Calculations on layered hexagonal (held flat) Al0.75Sc0.25N with Y on 8.33% of the cation sites (clamped to the wurtzite phase's (0001) plane at -2% biaxial strain, one quasi-random Al32Sc12Y4N48 cell) with HSE06 on r2SCAN+rVV10 geometries (remark: not checked against measurements) yield a valence band maximum relative to that of the wurtzite film, aligned at the anions of 1.26 eV and a ΔEc (conduction-band edge minus that of the wurtzite film, anion-referenced) of -0.69 eV.
With HSE06 on r2SCAN+rVV10 geometries, we obtain for AlN, layered hexagonal, buckling suppressed by constraint, B dopant on 16.7% of cation sites (epitaxially strained to the (0001) plane of the wurtzite phase at +1% biaxial strain, single Al40B8N48 SQS) (remark: not checked against measurements) a valence band maximum relative to that of the wurtzite film, aligned at the anions of 0.99 eV and a ΔEc (conduction-band edge minus that of the wurtzite film, anion-referenced) of -0.22 eV.
With HSE06 on r2SCAN+rVV10 geometries, we obtain for GaN, layered hexagonal, buckling suppressed by constraint, Sc dopant on 16.7% of cation sites (epitaxially strained to the (0001) plane of the wurtzite phase at +1% biaxial strain, single Ga40Sc8N48 SQS) (remark: not checked against measurements) a valence band maximum relative to that of the wurtzite film, aligned at the anions of 0.61 eV and a ΔEc (conduction-band edge minus that of the wurtzite film, anion-referenced) of 0.30 eV.
Calculations on layered hexagonal (held flat) AlN with In on 16.7% of the cation sites (clamped to the wurtzite phase's (0001) plane at 0% biaxial strain, one quasi-random Al40In8N48 cell) with HSE06 on r2SCAN+rVV10 geometries (remark: not checked against measurements) yield a valence band maximum relative to that of the wurtzite film, aligned at the anions of 1.10 eV and a ΔEc (conduction-band edge minus that of the wurtzite film, anion-referenced) of 0.57 eV.